Calculated properties

C₅H₃NOS (P2₁/c) by r2SCAN+rVV10 → electron density of states mass 12 m_e, effective density of conduction states at 300 K 9.9e+20 per cm³, distance to the next conduction band 0.00 eV, hole mass 9.9 m_e, hole density of states mass 10 m_e, effective density of valence states at 300 K 8.4e+20 per cm³
K₂TaI₂Br₄ (P-1) by r2SCAN+rVV10 → largest spin moment within a sphere 0.60 μB
PdAuZn₅ intermetallic (P4/mmm) by r2SCAN → unscreened plasma energy of free electrons 7.96 eV, least unscreened plasma energy over polarisations 6.66 eV, lowest plasmon 11.71 eV, plasmonic quality −ε1/ε2 at 633 nm 1.4, sunlight absorbed by an opaque piece 19 %, daylight through a 10 nm film 31 %
molybdenum gallium germanide Mo₆GaGe (Pm-3) by r2SCAN → nearest neighbours (Mo–Mo) 2.47 Å, nearest neighbours (Mo–Ga) 2.76 Å, nearest neighbours (Mo–Ge) 2.76 Å
potassium protactinium neptunium oxide K₄PaNp₃O₁₂ (C2/m) by r2SCAN shifted to the HSE06 gap → refractive index at long wavelengths 1.99, electronic permittivity 3.95, refractive index at 589 nm 2.05, birefringence at long wavelengths 0.064, birefringence at 589 nm 0.111, Abbe number 19
ScSnF7 (P21) by r2SCAN shifted to the HSE06 gap → onset of direct absorption at 1 per μm 7.63 eV, calculated onset above band gap 0.20 eV, onset of direct absorption at 10 per μm 7.86 eV, direct absorption at 589 nm 0.00 per μm, efficiency of an ideal solar cell 0.5 μm thick by direct absorption 0.0 %
lithium copper gallium sulfide LiCuGa₂S₄ (I-4) by r2SCAN shifted to the HSE06 gap → refractive index at 589 nm (across c) 2.48, refractive index at 589 nm (along c) 2.46
YScAgAu intermetallic (F-43m) by r2SCAN → formation energy -0.58 eV per atom